Computed values

| formula | space group | system | functional | remark | E_surf [J/m²] |
|---|---|---|---|---|---|
| Sn4SbP2 | R-3m | (11-20) surface, 10.2 Å film | DFT-PBEsol | - | 0.5 |
| UCuGe | P-6m2 | (11-20) slab, 4.1 Å slab | DFT (LDA) | - | 1.8 |
| Pt3Ag5 | P4/mmm | (110) surface, 7.9 Å film | DFT-HSE06 | doubtful: it includes the strain energy of another functional's geometry | 1.2 |
| scheelite strontium tungstate | - | (1 0 1) slab, 14.8 Å slab | DFT-r2SCAN | - | 0.7 |
| La4Y4Sc | I4/mmm | (101) surface, 9.1 Å film | DFT-PBEsol | - | 1.1 |
| Sc4AuGa3 | P4/mmm | (1 1 0) slab, 11.8 Å slab | DFT-PBEsol | - | 1.3 |
| RuCo3 | P-3m1 | (10-10) slab, 11.1 Å slab | DFT-PBEsol | - | 2.5 |
| Pt3Cu7 | C2/m | (010) surface, 7.5 Å film | MEAM (force field) | - | 1.7 |
| VNi2Ge | P21/m | (010) surface, 7.6 Å film | DFT-PBEsol | - | 2.0 |
| AuSbTe | C2/c | (110) surface, 8.4 Å film | r²SCAN+rVV10+SOC | doubtful: it includes the strain energy of another functional's geometry | 0.3 |
| YRh2As2 | P4/nmm | (100) surface, 8.3 Å film | DFT-r2SCAN | - | 1.0 |
| ZrPtGa2 | Pnma | (0 0 1) slab, 14.8 Å slab | DFT-PBEsol | - | 2.0 |
| ZrNbO4 | I41md | (110) surface, 7.2 Å film | DFT-r2SCAN | - | 1.1 |
| Mg2La8In | C2/m | (1 1 0) slab, 10.4 Å slab | DFT-r2SCAN | - | 0.9 |
| AuSnAs | C2 | (1 0 0) slab, 10.0 Å slab | HISS | doubtful: it includes the strain energy of another functional's geometry | 0.6 |
| FeBi2 | I4/mcm | (101) surface, 6.5 Å film | DFT-r2SCAN | doubtful: it includes the strain energy of another functional's geometry | 0.3 |